Computed values

- Ba2Sn2Ge [C2/m]: r²SCAN (remark: metallic, and in good metals electrons carry most of the heat) Pugh's ductility index (B/G) 2.61, longitudinal sound velocity vL 2.81 km s⁻¹, transverse sound velocity 1.42 km s⁻¹, Debye velocity 1.59 km s⁻¹, θD 145 K, κ_min 0.30 W/(m·K)
- Zr4AsSe5 [C2/m]: r²SCAN (remark: metallic, and in good metals electrons carry most of the heat) Pugh's ductility index (B/G) 1.61, longitudinal sound velocity vL 4.53 km s⁻¹, transverse sound velocity 2.64 km s⁻¹, Debye velocity 2.93 km s⁻¹, θD 303 K, κ_min 0.66 W/(m·K)
- CaYCo4Ge4 [P4/mmm]: r²SCAN (remark: metallic, and in good metals electrons carry most of the heat) Pugh's ductility index (B/G) 1.31, longitudinal sound velocity vL 5.37 km s⁻¹, transverse sound velocity 3.30 km s⁻¹, Debye velocity 3.65 km s⁻¹, θD 432 K, κ_min 1.1 W/(m·K)
- Sr2AgBi2 [C2/m]: r2SCAN+rVV10 (remark: metallic, and in good metals electrons carry most of the heat) Pugh's ductility index (B/G) 2.06, longitudinal sound velocity vL 2.96 km s⁻¹, transverse sound velocity 1.61 km s⁻¹, Debye velocity 1.79 km s⁻¹, θD 168 K, κ_min 0.34 W/(m·K)
- Ba3W2O9 [R-3m]: r²SCAN Pugh's ductility index (B/G) 1.80, longitudinal sound velocity vL 4.97 km s⁻¹, transverse sound velocity 2.81 km s⁻¹, Debye velocity 3.12 km s⁻¹, θD 384 K, κ_min 1.0 W/(m·K)
- C12H12Br4O2 [C2/c]: r2SCAN+rVV10 Pugh's ductility index (B/G) 3.34, longitudinal sound velocity vL 2.70 km s⁻¹, transverse sound velocity 1.25 km s⁻¹, Debye velocity 1.41 km s⁻¹, θD 184 K, κ_min 0.56 W/(m·K)
- SrGa2O4 [I-42d]: r²SCAN Pugh's ductility index (B/G) 2.56, longitudinal sound velocity vL 5.53 km s⁻¹, transverse sound velocity 2.80 km s⁻¹, Debye velocity 3.14 km s⁻¹, θD 394 K, κ_min 1.1 W/(m·K)
- Ca2Te3O8 [C2/c]: r²SCAN Pugh's ductility index (B/G) 1.42, longitudinal sound velocity vL 3.67 km s⁻¹, transverse sound velocity 2.21 km s⁻¹, Debye velocity 2.45 km s⁻¹, θD 275 K, κ_min 0.64 W/(m·K)